Task: estimate the r²SCAN+D4+SOC result for ZnCu2SiS2Te2 in C2, #5 (+0.75% biaxial strain in the (001) plane).
Answer: energy relative to the unstrained cell 0.821 meV/atom and mean in-plane stress, positive in tension 0.807 GPa

Q: What does GGA-PBEsol give for GaInSc2N4 in Amm2, #38 (-3.6% uniaxial strain along [100], other dimensions held)?
A: The energy relative to the unstrained cell is 14.91 meV/atom and the uniaxial stress, positive in tension is -9.495 GPa.

Task: estimate the GGA-PBEsol result for rutile GeO2 in P4_2/mnm, #136 (+4.5% shear strain between [001] and [110]).
Answer: energy relative to the unstrained cell 8.458 meV/atom and shear stress 6.392 GPa

Task: estimate the r²SCAN result for SnPb2S2Te in P-3m1, #164 (+1.2% uniaxial strain along [0001]).
Answer: energy relative to the unstrained cell 0.615 meV/atom and uniaxial stress, positive in tension 0.597 GPa

Q: What does GGA-PBEsol give for MgBiO3 in R-3 (+2% biaxial strain in the (10-10) plane, other dimensions held)?
A: The energy relative to the unstrained cell is 9.175 meV/atom and the mean in-plane stress, positive in tension is 5.180 GPa.

Q: What does MS2 give for AlB2N2P in I-4m2, #119 (-1.5% uniaxial strain along [001])?
A: The energy relative to the unstrained cell is 2.282 meV/atom and the uniaxial stress, positive in tension is -5.013 GPa.

Task: estimate the GGA-PBEsol result for SrCO3 in R3m, #160 (+1.5% uniaxial strain along [0001]).
Answer: energy relative to the unstrained cell 0.274 meV/atom and uniaxial stress, positive in tension 0.644 GPa

Task: estimate the PET-OMAD-S (machine-learned potential) result for Co2N in Pnnm, #58 (+5.4% shear strain between [001] and [100]).
Answer: energy relative to the unstrained cell 7.821 meV/atom and shear stress 5.333 GPa